{"formula": "clean Ru(0001)", "case": "reaction Hf(MeCp)2Me2 → Hf(MeCp)Me2* + MeCp* (Hf(MeCp)2Me2 = dimethylbis(methylcyclopentadienyl)hafnium) at a full inhibitor layer of butanethiol (bound by BuSH → C4H9S* + ½ H2; 5.7 per nm²), surface cell area 1.57 nm², p = 10 Pa", "xc": "transition-state theory on optB88-vdW//r2SCAN+rVV10", "remark": "not checked against measurements; a surface atom is drawn up, over an unknown barrier; from a constrained structure, not a true saddle; the top may be a constrained point on the way into the layer; with estimated vibrations", "log10 of the rate constant of the reaction from the adsorbed state in s⁻¹ (250 °C)": -55.6}
{"formula": "clean W(110)", "case": "reaction [C8H17S]* + HfCl4 → Cl* + [C8H17S]HfCl3 at a full inhibitor layer of 1-octanethiol (bound by OctSH → C8H17S* + ½ H2; 6.1 per nm²), surface cell area 1.48 nm², p = 10 Pa", "xc": "transition-state theory on rev-vdW-DF2//r2SCAN+rVV10", "remark": "not checked against measurements; from a constrained structure, not a true saddle; the top may be a constrained point on the way into the layer; with estimated vibrations", "log10 of the rate constant of the reaction from the adsorbed state in s⁻¹ (250 °C)": -41.8}
{"formula": "a-SiO2 (4.1 OH/nm²)", "case": "reaction RuCpEt(CO)2 → Ru(C5H5)Et(CO)* + CO (RuCpEt(CO)2 = dicarbonyl(cyclopentadienyl)(ethyl)ruthenium) at a full inhibitor layer of bis(dimethylamino)dimethylsilane (bound by SiMe2(NMe2)2 + H* → SiC4H12N* + C2H7N; 2.1 per nm²), less one molecule per cell,, surface cell area 1.45 nm², p = 10 Pa", "xc": "transition-state theory on ωB97M-V//r2SCAN+rVV10", "remark": "not checked against measurements; from a constrained structure, not a true saddle; one patch of a glass that a learned potential made; the reference layer relaxed to a lower form; the slab has a lower form; with estimated vibrations", "log10 of the rate constant of the reaction from the adsorbed state in s⁻¹ (250 °C)": -7.8}
{"formula": "hydroxylated monoclinic HfO2(-111), with 2.3 terminal OH and 2.3 bridging OH per nm²", "case": "reaction O-H* + Hf(NMe2)4 → O-Hf(NMe2)3* + HNMe2 (Hf(NMe2)4 = tetrakis(dimethylamido)hafnium) at a full inhibitor layer of (dimethylamino)trimethylsilane (bound by SiMe3(NMe2) + H* → SiC3H9* + C2H7N; 3.1 per nm²), 1.31 nm² cell, gas at 10 Pa", "xc": "transition-state theory on HSE06-D3(BJ)//r2SCAN+rVV10", "remark": "not checked against measurements; from a constrained structure, not a true saddle; with estimated vibrations", "log10 of the rate constant of the reaction from the adsorbed state in s⁻¹ (250 °C)": -37.0}
{"formula": "clean Cu(111)", "case": "reaction [C4H7O2]* + HfCp(NMe2)3 → NMe2* + [C4H7O2]Hf(C5H5)(NMe2)2* (HfCp(NMe2)3 = (cyclopentadienyl)tris(dimethylamido)hafnium) at a full inhibitor layer of butanoic acid (bound by nPrCOOH → C4H7O2* + ½ H2; 6.1 per nm²), less one molecule per cell,, surface cell area 1.48 nm², p = 10 Pa", "xc": "transition-state theory on optB88-vdW//r2SCAN+rVV10", "remark": "not checked against measurements; a structure isn't fully relaxed; a surface atom is drawn up, over an unknown barrier; from a constrained structure, not a true saddle; with estimated vibrations", "log10 of the rate constant of the reaction from the adsorbed state in s⁻¹ (250 °C)": -21.4}
{"formula": "wz-CoO(0001) with 5.7 bridging OH nm⁻², as a model of the native oxide on cobalt", "case": "reaction O-H* + Ru(EtCp)2 → O-Ru(EtCp)* + EtCpH (Ru(EtCp)2 = bis(ethylcyclopentadienyl)ruthenium) at a full inhibitor layer of (dimethylamino)trimethylsilane (bound by SiMe3(NMe2) + H* → SiC3H9* + C2H7N; 2.8 per nm²), less one molecule per cell,, surface cell area 1.40 nm², p = 10 Pa", "xc": "transition-state theory on optB88-vdW//r2SCAN+rVV10", "remark": "not checked against measurements; this method nearly closes the oxide's gap; with estimated vibrations", "log10 of the rate constant of the reaction from the adsorbed state in s⁻¹ (250 °C)": -10.1}
{"formula": "a-Al2O3 (7.2 OH/nm²)", "case": "reaction O-H* + WOCl4 → O-WOCl3* + HCl at a full inhibitor layer of aniline (bound by aniline + OH* → C6H6N* + H2O; 4.5 per nm²), surface cell area 1.11 nm², p = 10 Pa", "xc": "transition-state theory on HSE06-D3(BJ)//r2SCAN+rVV10", "remark": "not checked against measurements; from a constrained structure, not a true saddle; its electronic state is in doubt; one patch of a glass that a learned potential made; the slab has a lower form; with estimated vibrations", "log10 of the rate constant of the reaction from the adsorbed state in s⁻¹ (400 °C)": -16.2}
{"formula": "clean TiN(100)", "case": "reaction [C2H6N]* + Ru(cymene)(chd) → [C2H6N]Ru(cymene)* + chd (Ru(cymene)(chd) = (1,3-cyclohexadiene)(p-cymene)ruthenium) at a full inhibitor layer of bis(dimethylamino)dimethylsilane (bound by SiMe2(NMe2)2 → SiC4H12N* + C2H6N*; 1.1 per nm²), less one molecule per cell,, surface cell area 1.78 nm², p = 10 Pa", "xc": "transition-state theory on rev-vdW-DF2//r2SCAN+rVV10", "remark": "not checked against measurements; from a constrained structure, not a true saddle; its electronic state is in doubt; with estimated vibrations", "log10 of the rate constant of the reaction from the adsorbed state in s⁻¹ (250 °C)": -24.9}
{"formula": "β-Si3N4(0001) with 6.0 OH and 6.0 NH per nm², carrying the product of O-H* + Mo(PhEt)2 → O-Mo(PhEt)(PhEt·H)*", "case": "reaction Mo(PhEt)(PhEt·H)* + H2 → Mo(PhEt·H)(H2)* + PhEt (with the co-reactant's H-H bond parted), surface cell area 1.50 nm², p = 10 Pa", "xc": "transition-state theory on optB88-vdW//r2SCAN+rVV10", "remark": "not checked against measurements; a lower path may exist; from a constrained structure, not a true saddle; the products lie above the transition state; the reference surface relaxed to a lower form; the slab has a lower form; the surface rearranged as it relaxed; with estimated vibrations", "log10 of the rate constant of the reaction from the adsorbed state in s⁻¹ (250 °C)": 0.1}
{"formula": "clean Pt(111)", "case": "reaction Ru(tmm)(CO)3 → Ru(tmm)(CO)3* (between the inhibitors; Ru(tmm)(CO)3 = tricarbonyl(trimethylenemethane)ruthenium) at a full inhibitor layer of pyridine (bound by pyridine → C5H4N* + ½ H2; 4.2 per nm²), less one molecule per cell,, surface cell area 1.67 nm², p = 10 Pa", "xc": "transition-state theory on optB88-vdW//r2SCAN+rVV10", "remark": "not checked against measurements; from a constrained structure, not a true saddle; the inhibitors move aside, over an unknown barrier; the top may be a constrained point on the way into the layer; with estimated vibrations", "log10 of the rate constant of the reaction from the adsorbed state in s⁻¹ (250 °C)": 0.8}
{"formula": "clean Mo(110)", "case": "reaction Ta(NtBu)(NMe2)3 → Ta(NtBu)(NMe2)2* + NMe2* (Ta(NtBu)(NMe2)3 = (tert-butylimido)tris(dimethylamido)tantalum) at a full inhibitor layer of butanethiol (bound by BuSH → C4H9S* + ½ H2; 5.9 per nm²), less one molecule per cell,, surface cell area 1.54 nm², p = 10 Pa", "xc": "transition-state theory on optB88-vdW//r2SCAN+rVV10", "remark": "not checked against measurements; from a constrained structure, not a true saddle; its electronic state is in doubt; the inhibitors move aside, over an unknown barrier; with estimated vibrations", "log10 of the rate constant of the reaction from the adsorbed state in s⁻¹ (250 °C)": -48.1}
{"formula": "amorphous MoO3 with 4.1 × 10¹⁴ OH/cm² (model of Mo native oxide)", "case": "reaction Ru(tmm)(CO)3 → Ru(tmm)(CO)2* + CO (Ru(tmm)(CO)3 = tricarbonyl(trimethylenemethane)ruthenium) at a full inhibitor layer of ethanol (bound by EtOH + OH* → C2H5O* + H2O; 3.4 per nm²), less one molecule per cell,, surface cell area 1.46 nm², p = 10 Pa", "xc": "transition-state theory on HSE06-D3(BJ)//r2SCAN+rVV10", "remark": "not checked against measurements; from a constrained structure, not a true saddle; one patch of a glass that a learned potential made; with estimated vibrations", "log10 of the rate constant of the reaction from the adsorbed state in s⁻¹ (250 °C)": -2.8}